DFT results

1. α-cristobalite SiO2(101) surface with 4.9 single silanol groups per nm², C atom (bonded to 3 H and Ga; one of 3 alike) of intact adsorbed GaMe3, at a coverage of 0.61/nm²: r2SCAN ΔSCF on r2SCAN+rVV10 geometries (remark: not checked against measurements) core-level C 1s binding-energy shift (relative to C bonded to 3 H and Ga in gaseous GaMe3) -0.77 eV, initial-state part of the C 1s shift (relative to C bonded to 3 H and Ga in gaseous GaMe3) -0.17 eV, final-state (screening) part of the C 1s shift (relative to C bonded to 3 H and Ga in gaseous GaMe3) -0.60 eV